Calculated properties

Formula, Symmetry, Case, Method, Mean outward displacement of first-shell atoms from the defect site [Å], Maximum host-atom displacement [Å]
TlGeI3, Cmcm, "neutral I vacancy (site 2 of 2), 30-atom cell", r²SCAN, 0.174, 0.290
TiSi3O8, P2/m, "neutral Si vacancy (site 1 of 2), 48-atom cell", GGA-PBEsol, 0.138, 0.171
C15 MgZn2, "Fd-3m, #227", "neutral Zn vacancy defect, 24-site supercell", GGA-PBEsol, -0.074, 0.076
GeSi5N8, Pm, "neutral Si vacancy (site 4 of 5), 28-atom cell", GGA-PBE, 0.099, 0.170
Zn3S2Se, "P3m1, #156", "neutral Zn vacancy defect (site 2 of 6), 36-site supercell", GGA-PBEsol, -0.081, 0.230
sodium nitrite, "Imm2, #44", "neutral O vacancy defect, 32-site supercell", r²SCAN, -0.574, 0.575
KZn4As3, "P4/mmm, #123", "neutral K vacancy defect, 32-site supercell", r²SCAN, -0.013, 0.093
TiTaNi4, F-43m, "neutral Ni-on-Ta antisite, 24-atom cell", GGA-PBE, -0.042, 0.301
CdZn2Se3, "P3m1, #156", "neutral Cd-on-Zn antisite (site 4 of 4), 48-site supercell", r²SCAN, 0.138, 0.148
TiWN2, Pmm2, "neutral W vacancy, 32-atom cell", r²SCAN, 0.106, 0.141
Ge2SiN4, I-42d, "neutral Si vacancy, 28-atom cell", r²SCAN, 0.089, 0.134
T2-MgAl2C2, "P-3m1, #164", "neutral Al vacancy defect, 30-site supercell", GGA-PBEsol, 0.130, 0.227
YCu3Te3, R-3, "neutral Y vacancy, 28-atom cell", GGA-PBEsol, -0.031, 0.306
ordered In0.25Ga0.25Al0.5N, "Pm, #6", "neutral Al-on-Ga antisite, 32-site supercell", GGA-PBE, -0.057, 0.060
t-hafnium(IV) oxide, -, "neutral Hf vacancy defect, +1% biaxial strain in the (001) plane, 24-atom supercell", GGA-PBE, 0.124, 0.203
ordered Hg0.8Zn0.2Te, "Cm, #8", "neutral Hg vacancy defect (site 4 of 4), 30-site supercell", GGA-PBE, -0.254, 0.302
AlB2P3, "P3m1, #156", "neutral P-on-B antisite (site 2 of 2), 24-site supercell", GGA-PBE, 0.215, 0.221
Na3OCl, "Pm-3m, #221", "neutral O vacancy defect, 35-site supercell", r²SCAN, 0.060, 0.074
trigonal tellurium, -, "neutral Te vacancy, 27-site supercell", GGA-PBE, -0.063, 0.194
InAl3As4, Amm2, "neutral As vacancy (next to 4 Al), 32-atom cell", GGA-PBE, -0.123, 0.155
ordered Sn0.125Si0.875, "P3m1, #156", "neutral Si vacancy defect (site 6 of 7), 32-site supercell", GGA-PBEsol, -0.577, 2.110
beta-divanadium nitride, "P-31m, #162", "neutral N vacancy defect (site 1 of 2), 27-site supercell", GGA-PBEsol, 0.002, 0.038
HfPtSi2, Pmn21, "neutral Si-on-Pt antisite, 32-atom cell", GGA-PBEsol, 0.058, 0.209
bismuth selenide bromide, "Pnma, #62", "neutral Bi vacancy defect, 24-site supercell", PBE+D3(BJ), -0.348, 1.898
AuCu2, "P-3m1, #164", "neutral Au vacancy defect, 27-site supercell", GGA-PBE, -0.053, 0.077
PtSeTe, "P3m1, #156", "neutral Se-on-Pt antisite, 27-site supercell", rev-vdW-DF2, 0.212, 0.354
BiSb3Te6, "Cm, #8", "neutral Te vacancy defect (site 2 of 6), 30-site supercell", PBE+D3(BJ), -0.150, 0.154
ordered Ba0.5Sr0.5RuO3, "Imm2, #44", "neutral Ru vacancy defect, 30-site supercell", GGA-PBE, 0.186, 0.299
LaYAl2O6, "R32, #155", "neutral Y-on-La antisite, 40-site supercell", GGA-PBEsol, -0.104, 0.104
In3As2Sb, "P3m1, #156", "neutral In-on-Sb antisite, 24-site supercell", GGA-PBEsol, -0.002, 0.092
Ba2PCl, "R-3m, #166", "neutral P vacancy defect, 28-site supercell", DFT-LDA, 0.054, 0.057
ordered Hf0.5Ti0.5Si2, "F222, #22", "neutral Si vacancy defect (10-fold site), 36-site supercell", GGA-PBEsol, -0.011, 0.053